Simulation summary

Calculations on Fe3Sn(0001) (P63/mmc) (film 6.4 angstroms in thickness) with r2SCAN meta-GGA (remark: doubtful) yield an electronic density of states near the Fermi level (within about 0.2 eV) of 0.834 states/eV per atom and a spin polarization P close to the Fermi level of -59.71 %.
Calculations on CaTiO2Te (P3m1) with GGA-PBEsol yield an electronic density of states near the Fermi level (within about 0.2 eV) of 0.262 states/eV per atom.
With GGA-PBEsol, we obtain for Li5Sn2(0001) (R-3m) (film 19.8 angstroms in thickness) an electronic density of states near the Fermi level (within about 0.2 eV) of 0.353 states/eV per atom.
Calculations on orthorhombic NiSi (Pnma) with PW91 yield an electronic density of states near the Fermi level (within about 0.2 eV) of 0.287 states/eV per atom.